Computed values

When the reaction Zr(DME)* + 4 F* → ZrF4(DME)(g) (DME = 1,2-dimethoxyethane) at the added Zr atom (originally bonded to 6 F) on β-ZrF4(100) with one added ZrF4 unit (1.54 nm² cell) is calculated with RPBE//r²SCAN+rVV10 (remark: not checked against measurements), the energy to desorb the etch product is -0.31 eV. When the reaction GaI3* → GaI3(g) at the added Ga atom (originally bonded to 6 F) on GaF3(01-12) with one added GaF3 unit (2.01 nm² cell) is calculated with RPBE//r²SCAN+rVV10 (remark: not checked against measurements; a state may be metastable), the energy to desorb the etch product is 0.19 eV.